First-principles data

In₂Ni₃Sn (#155) by DFT (LDA) (remark: doubtful: it includes the strain energy of another functional's geometry) => energy of mixing from NiSn and NiIn in the P63/mmc structure -5.027 meV/atom